Simulation summary

crystal & system & method & remark & result \\
\hline
β-Si3N4(0001) with F and NH coverages of 6.0 and 6.0 nm⁻² & etch step (*N)SiF3 + CH3F(g) → *N(CH3) + SiF4(g) (CH3F breaking the last Si-N back bond; once the site has reacted with 2 HF), 1.50 nm² cell & r²SCAN+rVV10 & - & Δμ⊥ per cell (initial surface → TS, outward positive) 0.13 e Å; Δμ per cell along the outward normal (final minus initial surface, any gaseous product removed) 0.34 e Å \\
Ge(111):Br (1 Br per top Ge) & etch step (*Ge)3GeBr + HF(g) → (*Ge)2GeBrF + *GeH (HF breaking the Ge-Ge back bond), 1.25 nm² cell & r²SCAN+rVV10 & other bonds change too; the product probably lies well above its usual form & Δμ⊥ per cell (initial surface → adsorbed products, outward positive) 0.02 e Å \\
dimerized silicon (100)-(2×1) with one Si–H bond per dimer atom & reaction Si-H* + SiH2(NEt2)2 → Si-NEt2* + SiH3(NEt2) (ligand's swap with surface hydrogen), 1.18 nm² cell & r²SCAN+rVV10 & - & Δμz per cell (z outward, surface after the step minus surface before, any gaseous product removed) 0.24 e Å \\
uncovered GaSb (110) crystal face & etch step Cl2(g) → Cl (on 1 Ga) + Cl (on 1 Sb) (Cl2 breaking its Cl-Cl bond), 1.58 nm² cell & r²SCAN+rVV10 & - & Δμ⊥ per cell (initial surface → adsorbed products, outward positive) -0.37 e Å \\